Computed values

Formula, System, Functional, Remark, Result
first transition state in the aqueous oxidation of the Si-H bond of SiHF2-H by peracetic acid, "3 further explicit waters, etchant at 1 mol/L, multistep oxidation; at this point: Si-O forms and H transfer", ωB97M-V/SMD//B3LYP-D4, -, Wiberg bond order between the central Si and the leaving H 0.85; IAO-derived charge of the silicon center 1.47 e; IAO partial charge of the leaving hydrogen atom -0.21 e; Wiberg index for the partially formed Si-O bond 0.31
second transition state in the aqueous cleavage of the Si-H bond of Si(OH)3-H by F⁻, "3 further explicit waters, etchant at 1 mol/L, associative path; at this point: Si-H breaks", ωB97M-V/SMD//B3LYP-D4, -, Wiberg bond order between the central Si and the leaving H 0.18; IAO-derived charge of the silicon center 1.90 e; IAO partial charge of the leaving hydrogen atom -0.44 e
first transition state in the aqueous cleavage of the Si-H bond of SiH(SiH3)2-H (a cluster model of silicon) by HF2⁻, "2 further explicit waters, etchant at 1 mol/L, associative path; at this point: Si-F forms", ωB97M-V/SMD//B3LYP-D4, -, Wiberg bond order between the central Si and the leaving H 0.85; IAO-derived charge of the silicon center 0.30 e; IAO partial charge of the leaving hydrogen atom -0.22 e; Wiberg index for the partially formed Si-F bond 0.13
intermediate in the aqueous cleavage of the Si-H bond of Si(OSiH3)3-H (a cluster model of silicon's native oxide) by acid hydrolysis with H3O⁺, "3 further explicit waters, etchant at 1 mol/L, associative path; at this point: adduct", ωB97M-V/SMD//B3LYP-D4, -, Wiberg bond order between the central Si and the leaving H 0.83; IAO-derived charge of the silicon center 1.62 e; IAO partial charge of the leaving hydrogen atom -0.21 e
second transition state in the aqueous cleavage of the Si-H bond of Si(OSiH3)3-H (a cluster model of silicon's native oxide) by NH3, "3 further explicit waters, etchant at 1 mol/L, associative path; at this point: Si-H breaks and 3 H transfers", ωB97M-V/SMD//B3LYP-D4, -, Wiberg bond order between the central Si and the leaving H 0.41; IAO-derived charge of the silicon center 1.68 e; IAO partial charge of the leaving hydrogen atom -0.26 e
first transition state in the aqueous cleavage of the Si-H bond of SiH(GeH3)2-H (a cluster model of SiGe) by OH⁻, "3 further explicit waters, etchant at 1 mol/L, associative path; at this point: Si-O forms", ωB97M-V/SMD//B3LYP-D4, -, Wiberg bond order between the central Si and the leaving H 0.85; IAO-derived charge of the silicon center 0.37 e; IAO partial charge of the leaving hydrogen atom -0.23 e; Wiberg index for the partially formed Si-O bond 0.16
intermediate in the aqueous oxidation of the Si-H bond of SiH(SiH3)2-H (a cluster model of silicon) by ClO⁻, "3 further explicit waters, etchant at 1 mol/L, multistep oxidation; at this point: adduct", ωB97M-V/SMD//B3LYP-D4, -, "Wiberg bond order between the central Si and the leaving H 0.79; IAO-derived charge of the silicon center 0.33 e; IAO partial charge of the leaving hydrogen atom -0.25 e; WBI(Si–O, new bond) 0.26"
transition state in the aqueous oxidation of the Si-H bond of Si(BH3⁻)(SiH3)(OH)-H (a cluster model of silicon with boron) by H2O2, "3 further explicit waters, etchant at 1 mol/L, one-step oxidation; at this point: Si-O forms, H-O forms, Si-H breaks, O-O breaks and 4 H transfers", ωB97M-V/SMD//B3LYP-D4, "probably too high, as this functional overestimates saddles with a long O-O bond", Wiberg bond order between the central Si and the leaving H 0.61; IAO-derived charge of the silicon center 0.87 e; IAO partial charge of the leaving hydrogen atom -0.09 e; Wiberg index for the partially formed Si-O bond 0.08
first transition state in the aqueous cleavage of the Si-H bond of SiH(SiH3)2-H (a cluster model of silicon) by OH⁻, "4 further explicit waters, etchant at 1 mol/L, associative path; at this point: Si-O forms", ωB97M-V/SMD//B3LYP-D4, -, Wiberg bond order between the central Si and the leaving H 0.82; IAO-derived charge of the silicon center 0.32 e; IAO partial charge of the leaving hydrogen atom -0.25 e; Wiberg index for the partially formed Si-O bond 0.21
aqueous Si(GeH3)F2-H, before any attack on the bond shown by the dash, ωB97M-V/SMD//B3LYP-D4, -, Wiberg bond order between the central Si and the leaving H 0.88; IAO-derived charge of the silicon center 1.38 e; IAO partial charge of the leaving hydrogen atom -0.18 e; HOMO level -10.286 eV; E_LUMO (possibly a diffuse state) 1.073 eV
intermediate in the aqueous oxidation of the Si-H bond of Si(SiH3)2(OH)-H (a cluster model of silicon) by H2O2, "3 further explicit waters, etchant at 1 mol/L, multistep oxidation; at this point: adduct", ωB97M-V/SMD//B3LYP-D4, -, Wiberg bond order between the central Si and the leaving H 0.92; IAO-derived charge of the silicon center 0.63 e; IAO partial charge of the leaving hydrogen atom -0.14 e
fourth transition state in the aqueous oxidation of the Si-H bond of SiHF2-H by HO2⁻, "3 further explicit waters, etchant at 1 mol/L, multistep oxidation; at this point: 4 H transfers", ωB97M-V/SMD//B3LYP-D4, -, Wiberg bond order between the central Si and the leaving H 0.85; IAO-derived charge of the silicon center 1.46 e; IAO partial charge of the leaving hydrogen atom -0.22 e